Calculated properties

Crystal, Symmetry, Method, Result
tetragonal Y2ScAuC, P4/mmm, r2SCAN, shortest Sc–C bond length 2.19 Å; shortest Y–C bond length 2.45 Å; shortest Y–Au bond length 3.29 Å
tetragonal Rb2PoBr2Cl4, I4/m, r²SCAN+rVV10, shortest Po–Cl bond length 2.61 Å; shortest Po–Br bond length 2.76 Å; shortest Rb–Cl bond length 3.41 Å
Mg3AsN, R-3c, r2SCAN, shortest Mg–N bond length 2.11 Å; shortest Mg–As bond length 2.82 Å
monoclinic LuFe2O4, C2/m, r²SCAN+U, shortest Fe–O bond length 1.97 Å; shortest Lu–O bond length 2.24 Å
monoclinic C14H14Cl2N2O4Zn, C2/c, r²SCAN+rVV10, shortest H–O bond length 1.02 Å; shortest N–H bond length 1.02 Å; shortest H–C bond length 1.08 Å; shortest C–O bond length 1.24 Å; first-neighbor distance r(C–C) 1.38 Å; shortest N–Zn bond length 2.04 Å
trigonal CsNb6S8, P-3, r2SCAN, shortest Nb–S bond length 2.46 Å; shortest Cs–S bond length 3.31 Å
monoclinic K3AcSc2Te6, C2/m, r²SCAN+rVV10, shortest Sc–Te bond length 2.98 Å; shortest Ac–Te bond length 3.27 Å; shortest K–Te bond length 3.35 Å
tetragonal K5Cl4F, I4/mmm, r²SCAN+rVV10, shortest K–F bond length 2.72 Å; shortest K–Cl bond length 2.95 Å